In4S3Se3 (R32, rhombohedral) (biaxial ε∥ = -3.6%, (10-10) plane) was studied in DFT-PBE, where its energy relative to the unstrained cell equals 16.20 meV/atom and its mean in-plane stress, positive in tension equals -2.801 GPa.
VAg4O4 (I-4, tetragonal) (biaxial ε∥ = -0.5%, (100) plane) was studied in DFT-PBEsol, where its energy relative to the unstrained cell equals 0.286 meV/atom and its mean in-plane stress, positive in tension equals -0.472 GPa.
A sheet of WS2 (+4.5% uniaxial strain along the shortest lattice vector, other dimensions fixed) was studied in DFT-PBE, where its energy relative to the unstrained cell equals 23.40 meV/atom and its uniaxial stress, positive in tension equals 5.479 N/m.
Within DFT-PBE, rhombohedral KNbO3 (R3m) (-1% uniaxial strain along [0001]) is found to have an energy relative to the unstrained cell of 0.885 meV/atom and a uniaxial stress, positive in tension of -1.867 GPa.
AgF (Pm-3m) (-2% biaxial strain in the (001) plane) was studied in DFT (LDA), where its energy relative to the unstrained cell equals 4.133 meV/atom and its mean in-plane stress, positive in tension equals -2.730 GPa.
Ga2In6Te3Se5 (Pm, monoclinic) (biaxial ε∥ = +1%, (001) plane) was studied in MACE-MPA-0+D3(BJ) (machine-learned potential), where its energy relative to the unstrained cell equals 1.341 meV/atom and its mean in-plane stress, positive in tension equals 0.683 GPa.
Within SevenNet-l3i5 (machine-learned potential), Ga4In4P5As3 (Cm, monoclinic) (uniaxial strain ∥ [010]: +1.6%, transverse dimensions constant) is found to have an energy relative to the unstrained cell of 2.120 meV/atom and a uniaxial stress, positive in tension of 1.710 GPa.
AlGaInP3 (P3m1, trigonal) (biaxial ε∥ = -2%, (0001) plane) was studied in DFT-PBE, where its energy relative to the unstrained cell equals 9.236 meV/atom and its mean in-plane stress, positive in tension equals -3.358 GPa.
high-temperature clinoenstatite (MgSiO3) (biaxial ε∥ = +0.75%, (001) plane) was studied in DFT-PBE, where its energy relative to the unstrained cell equals 0.667 meV/atom and its mean in-plane stress, positive in tension equals 1.319 GPa.
LuAlO3 (P63/mmc) (-1.5% biaxial strain in the (10-10) plane) was studied in DFT (r2SCAN), where its energy relative to the unstrained cell equals 5.582 meV/atom and its mean in-plane stress, positive in tension equals -4.967 GPa.
Within DFT-PBEsol, Ge2Si3 (Cm, monoclinic) (biaxial ε∥ = -2%, (010) plane) (remark: doubtful) is found to have an energy relative to the unstrained cell of 10.23 meV/atom.
Within DFT-PBE, InGaAlN3 (Cm) (+1.2% uniaxial strain along [100]) is found to have an energy relative to the unstrained cell of 1.266 meV/atom and a uniaxial stress, positive in tension of 2.754 GPa.
Within MACE-MPA-0 (machine-learned potential), rock-salt InN (Fm-3m, cubic) (uniaxial strain ε = -0.75% along [001]) is found to have an energy relative to the unstrained cell of 0.476 meV/atom and a uniaxial stress, positive in tension of -1.581 GPa.
Within DFT-PBE, Al4CaSrSi4 (P2/m, monoclinic) (ε_biax = -3% in the (001) plane, all other strains zero) is found to have an energy relative to the unstrained cell of 22.31 meV/atom and a mean in-plane stress, positive in tension of -5.802 GPa.
Within DFT-PBE, Sc3InN4 (P-43m) (+0.5% biaxial strain in the (111) plane) is found to have an energy relative to the unstrained cell of 0.500 meV/atom and a mean in-plane stress, positive in tension of 1.185 GPa.
WSnO5 (Pm, monoclinic) (ε_biax = +1.6% in the (001) plane, all other strains zero) was studied in SevenNet-l3i5 (machine-learned potential), where its energy relative to the unstrained cell equals 9.181 meV/atom and its mean in-plane stress, positive in tension equals 6.181 GPa.
CdZnTi2O6 (R3) (+1% biaxial strain in the (0001) plane) was studied in DFT (LDA), where its energy relative to the unstrained cell equals 2.634 meV/atom and its mean in-plane stress, positive in tension equals 3.933 GPa.
Within DFT-PBEsol, In2GaAsSb2 (Pmn21) (+2.4% uniaxial strain along [100]) is found to have an energy relative to the unstrained cell of 3.395 meV/atom and a uniaxial stress, positive in tension of 1.449 GPa.
Within DFT-PBEsol, GaInO3 (R3c, rhombohedral) (biaxial ε∥ = +0.8%, (0001) plane) is found to have an energy relative to the unstrained cell of 1.692 meV/atom and a mean in-plane stress, positive in tension of 3.066 GPa.
Within DFT-PBEsol, a sheet of MoS2 (biaxial in-plane strain ε = +0.5%) is found to have an energy relative to the unstrained cell of 0.598 meV/atom and a mean in-plane stress, positive in tension of 0.851 N/m.
InGaS2 (P-6m2) (+2.25% biaxial strain in the (0001) plane, other dimensions held) was studied in DFT (LDA), where its energy relative to the unstrained cell equals 8.640 meV/atom and its mean in-plane stress, positive in tension equals 2.601 GPa.
A15 Ta3Au (Pm-3n) (-3% biaxial strain in the (110) plane) was studied in SevenNet-0 (machine-learned potential), where its energy relative to the unstrained cell equals 18.93 meV/atom and its mean in-plane stress, positive in tension equals -5.658 GPa.
Ru4GeSi3 (R3, rhombohedral) (biaxial ε∥ = +1.5%, (0001) plane) was studied in PET-OMat-S (machine-learned potential), where its energy relative to the unstrained cell equals 7.103 meV/atom and its mean in-plane stress, positive in tension equals 5.431 GPa.
Within MACE-MPA-0 (machine-learned potential), GeSi3O8 (C2) (-1.6% uniaxial strain along [010]) is found to have an energy relative to the unstrained cell of 0.583 meV/atom and a uniaxial stress, positive in tension of -0.735 GPa.